DFT results

crystal; system; method; remark; change in adsorption energy from the clean surface (positive if weaker) [eV]
Ru(dmbd)(CO)3 adsorbed on Ru(10-15) precovered with 5.9 O per nm²; 1.69 nm² cell, dmbd: 2,3-dimethylbutadiene; r2SCAN+rVV10//rev-vdW-DF2; "the same calculation in rev-vdW-DF2 missed its lab check on clean surfaces; it may split as it lands; the search may have missed a lower arrangement of the layer; it binds differently on the clean surface"; 1.75
SiH3SiH2 adsorbed on Mo(321) precovered with 5.4 Si per nm²; 1.11 nm² cell; RPBE//rev-vdW-DF2; "the same calculation in rev-vdW-DF2 missed its lab check on clean surfaces; a bond is so stretched that an adsorbate may be little more than its pieces; an adsorbate has partly split; an adsorbed state may be short-lived; the clean surface was searched harder than the layer"; 0.61
Si2H6 adsorbed on silicon-terminated CoSi2(111) with a precoverage of 4.0 cyclopentadienyl per nm²; periodic surface cell of 1.49 square nanometres; RPBE//rev-vdW-DF2; "the same calculation in rev-vdW-DF2 missed its lab check on clean surfaces; the layer has a lower arrangement that the search missed; the clean surface's cell may differ in width"; 0.07